Mo [Im-3m], vacancy-trapped fluorine, vacancies in equilibrium, under 1 bar of F2, if no compound forms by DFT (r2SCAN) (remark: not checked against measurements) -> log10 of the solubility in F atoms per host atom (100 °C) -17.5, log10 of the solubility in F atoms per host atom (400 °C) -11.1, log10 of the solubility in F atoms per host atom (800 °C) -8.0
amorphous SiO2 with 4.1 OH/nm², reaction O-[C4H12NSi]* + MoCl5 → O-MoCl4* + [C4H12NSi]Cl at a full inhibitor layer of bis(dimethylamino)dimethylsilane (bound by SiMe2(NMe2)2 + H* → SiC4H12N* + C2H7N; 2.1 per nm²), less one molecule per cell,, 1.45 nm² cell, gas at 10 Pa by transition-state theory on HSE06-D3(BJ)//r²SCAN+rVV10 (remark: not checked against measurements; one patch of a glass that a learned potential made; the reference layer relaxed to a lower form; the slab has a lower form; with estimated vibrations) -> log10 of the rate constant of the reaction from the adsorbed state in s⁻¹ (400 °C) -5.3
a-InGaZnO4 cooled at a rate of 3 × 10¹² K/s, O atom (bonded to 1 In, 1 Ga and 1 Zn; 3.76 Å from the defect) at interstitial H (charge -1; as a hydroxyl; nearest metals Zn at 2.3 Å, Zn at 2.5 Å, In at 2.6 Å, In at 2.6 Å and Ga at 3.0 Å) by DFT (r2SCAN) (remark: not checked against measurements; a learned potential made the glass; it may ionize in a larger cell; metals trap two of the electrons, and in HSE06 such forms are almost never as stable as charge +1; without the cell's charged background, about 0.2 eV higher per unit of positive charge; with the core hole its sign may differ) -> initial-state O 1s binding-energy shift (relative to its element's mean in the defect-free film) -0.72 eV, initial-state O 1s binding-energy shift (relative to the same atom without the defect) -0.07 eV
bare TiN(100), Si atom (bonded to 3 Cl, and to N of the surface) of intact adsorbed Si2Cl6, coverage 0.86 per nm² by r²SCAN ΔSCF on r²SCAN+rVV10 geometries (remark: not checked against measurements; partly dissociated, with a bond stretched by over 18%) -> core-level Si 2p3/2 binding-energy shift (relative to Si bonded to 3 Cl and Si in gaseous Si2Cl6, after adding the adsorbate-free surface's work function) -5.61 eV, initial-state part of the Si 2p3/2 shift (relative to Si bonded to 3 Cl and Si in gaseous Si2Cl6, after adding the adsorbate-free surface's work function) -3.13 eV, final-state (screening) part of the Si 2p3/2 shift (relative to Si bonded to 3 Cl and Si in gaseous Si2Cl6, after adding the adsorbate-free surface's work function) -2.48 eV
adsorbed PH3 on clean RuAl(110), coverage 1.00 per nm², intact by RPBE (remark: the same calculation in r2SCAN+rVV10 missed its lab check; at best metastable, as a reacted form is lower in r2SCAN+rVV10) -> adsorption energy (negative if bound) -1.25 eV
Ru(0001), with a quarter layer of O in hcp hollows (2×2), surface Ru atom (bonded to H and 9 Ru; 1.2 Å below the adsorbate-free surface's top heavy atom) beside intact adsorbed C2H6, coverage 0.99 per nm² by RPBE ΔSCF on r²SCAN+rVV10 geometries -> core-level Ru 3d5/2 binding energy (from the Fermi level, calibrated to one measured line) 279.58 eV, core-level Ru 3d5/2 binding-energy shift (relative to the substrate's own line) -0.41 eV
clean Si(100)-p(2×2) surface with asymmetric dimers, O atom (bonded to C) of intact adsorbed CO, coverage 0.85 per nm² by r²SCAN on r²SCAN+rVV10 geometries (remark: less sure, as electrons probably drifted into a level that the hole pulls down) -> Bader charge of O (with the core hole, counting its charge) -0.68 e, adsorbate's gain of Bader electrons with the core hole (which overstates the charge transfer) 0.90
W [Im-3m], vacancy-trapped iodine by RPBE on rescaled r²SCAN geometries (remark: not checked against measurements; the small cell strains the interstitial, raising its energy) -> log10 of the vacancies per host atom needed to trap half of the I (100 °C) -163.7, log10 of the vacancies per host atom needed to trap half of the I (400 °C) -90.5, log10 of the vacancies per host atom needed to trap half of the I (800 °C) -56.6
gaseous RuF(CO), name: carbonylfluororuthenium by ωB97M-V//ωB97X-D3(BJ) (remark: not checked against measurements; not a one-electron transition, so may not be a spectrum's first strong band) -> vertical ionization energy 9.50 eV
gas-phase reaction Al(dmap)(CH3)2 → Al(CH3)2 + dmap, dmap: 1-dimethylamino-2-propoxide by ωB97M(2)//PBE0-D3(BJ) (remark: not checked against measurements) -> reaction enthalpy at 298 K 584.0 kJ/mol
the gas-phase dissociation Mo(CO)4(PH3) → Mo(CO)3(PH3) + CO by B2GP-PLYP-D3(BJ)//ωB97X-D3(BJ) (remark: not checked against measurements) -> bond dissociation energy at 0 K 1.72 eV
freestanding HfO2 membrane with (111) faces and 5 cation layers, derived from the polar oIII polymorph (Pca2_1), polar axis c, with 4 × (O replaced by NH) on each face per 45 Å² cell by LDA on r²SCAN+rVV10 geometries (remark: not checked against measurements) -> energy of the crystal that it was cut from relative to the bulk monoclinic (P21/c) phase 48.6 meV per cation